Computed values

formula, space group, case, theory, remark, result
nickel monosilicide, Pnma, interstitial W (W_i), DFT-r2SCAN, not checked against measurements; it pushes an atom of Ni off its site, heat of solution of W from bulk tungsten 2.67 eV
dimolybdenum carbide, Pbcn, "Al substitutional on C (Al_C), rich limits from the elemental reference phases or the onset of spontaneous vacancy formation, neglecting secondary compound phases", DFT-r2SCAN, not checked against measurements, "E_sol(Al), Mo-rich, μ_Al = E_bulk(Al) 4.32 eV; E_sol(Al), C-rich, μ_Al = E_bulk(Al) 4.83 eV"
interstitially incorporated Mg in amorphous Al3O3N, -, "q = +2, EF = Eg/2 above the VBM, average of the lowest-energy sites of all cells", DD-PBE0 on r2SCAN geometries, not checked against measurements; a learned potential made the glass; the glass settled further in some cells, dissolution energy with respect to a free Mg atom -3.26 eV
molybdenum disilicide, I4/mmm, interstitial Ta (Ta_i), PBEsol on r2SCAN geometries, not checked against measurements; may not be converged with the cell's size; it pushes an atom of Mo off its site, heat of solution of Ta from bulk tantalum 7.44 eV
organosilicate glass (SiCOH) with one methyl group to three Si (modelled as Si30C10O55H30), -, "one N2 molecule, at one cell's lowest site, centred 3.24 Å from the nearest atom of the undisturbed glass, closest contact N to H 2.99 Å", r2SCAN on r2SCAN+rVV10 geometries, not checked against measurements; the glass is a bond-switching model, "insertion energy (from the gas phase, negative when bound) -0.09 eV"
"a-SiN:H ([H] = 20 at.%, cell composition Si44N62H26)", -, "one HF molecule, lowest-energy interstitial site of one cell, centre 2 Å from the nearest pristine host atom, shortest contact with the host H···N 1.57 Å", r2SCAN on r2SCAN+rVV10 geometries, "not checked against measurements; the glass is a bond-switching model; for the intact gas, which may also react with the glass", "insertion energy (from the gas phase, negative when bound) -0.44 eV"
a-Si2N2O, -, "one H2O molecule, lowest-energy interstitial site of one cell, centre 2.05 Å from the nearest pristine host atom, shortest contact with the host O···Si 1.91 Å", r2SCAN+rVV10, "not checked against measurements; a learned potential made the glass; for the intact gas, which may also react with the glass", "insertion energy (from the gas phase, negative when bound) -0.70 eV; zero-point energy (ZPE) contribution to the energy of solution 0.13 eV"
interstitial Tl atom in OSG (SiCOH) with two methyl groups per three Si atoms, -, "q = +2, EF = Eg/2 above the VBM, average of the lowest-energy sites of all cells", DD-PBE0 on r2SCAN geometries, not checked against measurements; the glass is a bond-switching model; charge or spin leaves the guest in some cells, dissolution energy with respect to a free Tl atom 1.74 eV
interstitially incorporated Pt in amorphous Ta2N, -, "geometry-optimized from the largest cavities, site average", RPBE on r2SCAN geometries, not checked against measurements; a learned potential made the glass, formation energy with μ_Pt = E(bulk Pt) -0.95 eV
amorphous HfSiO4, -, "one N2 molecule, at one cell's lowest site, centred 2.59 Å from the nearest atom of the undisturbed glass, closest contact N to O 2.65 Å", rev-vdW-DF2 on r2SCAN+rVV10 geometries, not checked against measurements; a learned potential made the glass, "insertion energy (from the gas phase, negative when bound) 0.08 eV"
non-crystalline SiC hydrogenated to 42 at.% H (cell formula Si40C44H60), -, "one CO molecule, lowest-energy interstitial site of one cell, centre 2.3 Å from the nearest pristine host atom, shortest contact with the host C···H 2.46 Å", rev-vdW-DF2 on r2SCAN+rVV10 geometries, "not checked against measurements; the glass is a bond-switching model; for the intact gas, which may also react with the glass", "insertion energy (from the gas phase, negative when bound) -0.03 eV"
interstitially incorporated Mo in H-containing amorphous SiOCN (11% H), -, "q = +1, EF = Eg/2 above the VBM, average of the lowest-energy sites of all cells", HSE06 on r2SCAN geometries, not checked against measurements; the glass is a bond-switching model, dissolution energy with respect to a free Mo atom -1.65 eV